Calculated properties

When a (110) slab of V<sub>4</sub>WRu in P4/mmm, No. 123 (8.4 Å slab) is calculated with DFT-r2SCAN, the D(E) averaged from about 0.2 eV below to about 0.2 eV above E<sub>F</sub> is 0.956 states/eV per atom.

When a (11-20) slab of SnC (tin carbide) in R-3m, No. 166 (7.1 Å slab) is calculated with DFT (LDA), the D(E) averaged from about 0.2 eV below to about 0.2 eV above E<sub>F</sub> is 0.163 states/eV per atom.

When PtNi<sub>2</sub>CuAl<sub>2</sub> in P4mm, No. 99 is calculated with DFT-PBEsol, the D(E) averaged from about 0.2 eV below to about 0.2 eV above E<sub>F</sub> is 0.473 states/eV per atom, the G<sub>H</sub> is 60.02 GPa, the Young's modulus E in the Hill approximation is 162.7 GPa, the elastic stiffness c11 is 206.4 GPa, the elastic stiffness c12 is 173.3 GPa and the elastic stiffness c13 is 176.0 GPa.

When a (110) slab of RhCu<sub>4</sub>Al<sub>5</sub> in P4/m, No. 83 (4.6 Å slab) is calculated with DFT-PBEsol, the D(E) averaged from about 0.2 eV below to about 0.2 eV above E<sub>F</sub> is 0.468 states/eV per atom.

We ran DFT-r2SCAN on a (110) slab of Mg<sub>4</sub>In<sub>3</sub>Ga<sub>2</sub> in C2/m, No. 12 (8.0 Å slab) (remark: doubtful: the cells may differ in a second way, such as a distortion that only some of them made, so their differences needn't come from the stated change) and found that its D(E) averaged from about 0.2 eV below to about 0.2 eV above E<sub>F</sub> is 0.317 states/eV per atom.

When a (110) slab of HfPtCuIn in F-43m, No. 216 (6.8 Å slab) is calculated with DFT-r2SCAN (remark: doubtful), the D(E) averaged from about 0.2 eV below to about 0.2 eV above E<sub>F</sub> is 0.611 states/eV per atom.

We ran DFT-r2SCAN on YNbSn in P4/nmm, No. 129 and found that its D(E) averaged from about 0.2 eV below to about 0.2 eV above E<sub>F</sub> is 0.963 states/eV per atom.

When the (110) surface of Sr4Mg3Ag in P4/mmm (8.6 Å film) is calculated with r2SCAN+rVV10, the D(E) averaged from about 0.2 eV below to about 0.2 eV above E<sub>F</sub> is 0.899 states/eV per atom.

We ran r2SCAN+rVV10 on a (100) slab of FePd<sub>3</sub>Cu in Cmcm, No. 63 (3.9 Å slab) and found that its D(E) averaged from about 0.2 eV below to about 0.2 eV above E<sub>F</sub> is 0.558 states/eV per atom and its highest spin moment of any atom is 3.604 μB.

When a (001)-cut slab of Al (aluminum) (approximately 12 Å thick, with Cu on the outermost Al sites) is calculated with DFT (LDA), the D(E) averaged from about 0.2 eV below to about 0.2 eV above E<sub>F</sub> is 0.368 states/eV per atom.

We ran HSE12 on a (010)-cut slab of Au<sub>6</sub>Ag<sub>5</sub>Sn (t<sub>film</sub> ≈ 9 Å, surface ∥ parent {11-20}_hex, Li replacing the outermost Ag) and found that its D(E) averaged from about 0.2 eV below to about 0.2 eV above E<sub>F</sub> is 0.273 states/eV per atom.

We ran DFT-PBEsol on a (100) slab of ScHfTi<sub>2</sub>Sb<sub>2</sub> in I4mm, No. 107 (7.9 Å slab) and found that its D(E) averaged from about 0.2 eV below to about 0.2 eV above E<sub>F</sub> is 1.368 states/eV per atom.

When the (110) surface of Ti2In3 in P4/m (9.5 Å film) is calculated with DFT (LDA), the D(E) averaged from about 0.2 eV below to about 0.2 eV above E<sub>F</sub> is 1.026 states/eV per atom.

When SrAu<sub>6</sub>Si in R-3m, No. 166 is calculated with DFT-PBEsol, the D(E) averaged from about 0.2 eV below to about 0.2 eV above E<sub>F</sub> is 0.343 states/eV per atom.

When a (110) slab of La<sub>2</sub>BiTe in I4<sub>1</sub>/amd, No. 141 (9.2 Å slab) is calculated with r2SCAN+SOC, the D(E) averaged from about 0.2 eV below to about 0.2 eV above E<sub>F</sub> is 0.605 states/eV per atom.

When a (100) slab of V<sub>3</sub>Mo<sub>4</sub> in I4/mmm, No. 139 (4.6 Å slab) is calculated with BEEF-vdW, the D(E) averaged from about 0.2 eV below to about 0.2 eV above E<sub>F</sub> is 1.204 states/eV per atom.

We ran DFT-r2SCAN on a (110) slab of Sc<sub>3</sub>TiIr<sub>4</sub> in P4/mmm, No. 123 (6.6 Å slab) (remark: doubtful) and found that its D(E) averaged from about 0.2 eV below to about 0.2 eV above E<sub>F</sub> is 0.613 states/eV per atom.

When a (10-10) slab of Sc<sub>4</sub>Au<sub>3</sub>Ge in R-3m, No. 166 (6.8 Å slab) is calculated with DFT-r2SCAN, the D(E) averaged from about 0.2 eV below to about 0.2 eV above E<sub>F</sub> is 0.674 states/eV per atom.

When Hf4AuC2P in P-6m2 is calculated with DFT-PBEsol, the D(E) averaged from about 0.2 eV below to about 0.2 eV above E<sub>F</sub> is 0.413 states/eV per atom.

When Hf3O in P6322 is calculated with DFT-r2SCAN, the D(E) averaged from about 0.2 eV below to about 0.2 eV above E<sub>F</sub> is 0.501 states/eV per atom.

We ran TM on a (100) slab of Ca<sub>2</sub>MgRh<sub>2</sub> in P4/mbm, No. 127 (10.4 Å slab) and found that its D(E) averaged from about 0.2 eV below to about 0.2 eV above E<sub>F</sub> is 0.499 states/eV per atom.

We ran DFT-HSE06 on a (11-20) slab of BaSrCu<sub>2</sub>Si<sub>2</sub> in P-3m1, No. 164 (6.1 Å slab) and found that its D(E) averaged from about 0.2 eV below to about 0.2 eV above E<sub>F</sub> is 0.433 states/eV per atom.

When the (11-20) surface of AgIn3 in P-6m2 (6.5 Å film) is calculated with AM05 (remark: doubtful), the D(E) averaged from about 0.2 eV below to about 0.2 eV above E<sub>F</sub> is 0.377 states/eV per atom.

We ran DFT-HSE06 on a (010) slab of PtPd<sub>5</sub>GeSi<sub>2</sub> in Amm2, No. 38 (11.2 Å slab) and found that its D(E) averaged from about 0.2 eV below to about 0.2 eV above E<sub>F</sub> is 0.188 states/eV per atom.

We ran HSE12s on a (101) slab of Ta<sub>3</sub>Mo in P4/nmm, No. 129 (9.4 Å slab) and found that its D(E) averaged from about 0.2 eV below to about 0.2 eV above E<sub>F</sub> is 0.765 states/eV per atom.

When VW<sub>2</sub>CN<sub>2</sub> in P-6m2, No. 187 is calculated with r2SCAN+SOC, the D(E) averaged from about 0.2 eV below to about 0.2 eV above E<sub>F</sub> is 0.327 states/eV per atom.

When a (110) slab of MgZr<sub>2</sub>Mo in P4/mmm, No. 123 (9.6 Å slab) is calculated with DFT-PBEsol, the D(E) averaged from about 0.2 eV below to about 0.2 eV above E<sub>F</sub> is 1.113 states/eV per atom.

When a (100) slab of WTi<sub>3</sub>C<sub>4</sub> in I4/mmm, No. 139 (8.6 Å slab) is calculated with HSE12s, the D(E) averaged from about 0.2 eV below to about 0.2 eV above E<sub>F</sub> is 0.192 states/eV per atom.

We ran r2SCAN+SOC on a (100) slab of Pd<sub>3</sub>Sn in I4/mmm, No. 139 (6.1 Å slab) and found that its D(E) averaged from about 0.2 eV below to about 0.2 eV above E<sub>F</sub> is 0.384 states/eV per atom.

When a (100) slab of Ni<sub>4</sub>Cu<sub>3</sub> in I4/mmm, No. 139 (3.7 Å slab) is calculated with DFT-PBEsol, the D(E) averaged from about 0.2 eV below to about 0.2 eV above E<sub>F</sub> is 1.112 states/eV per atom, the spin polarisation of the electronic states near the Fermi level is -65.36 % and the highest spin moment of any atom is 0.737 μB.

We ran HSEsol on a (001) slab of MnP-type nickel monosilicide (5.5 Å slab) and found that its D(E) averaged from about 0.2 eV below to about 0.2 eV above E<sub>F</sub> is 0.380 states/eV per atom.

We ran HSEsol on a (100) slab of ZrRh<sub>2</sub> in Pnma, No. 62 (11.1 Å slab) and found that its D(E) averaged from about 0.2 eV below to about 0.2 eV above E<sub>F</sub> is 0.541 states/eV per atom.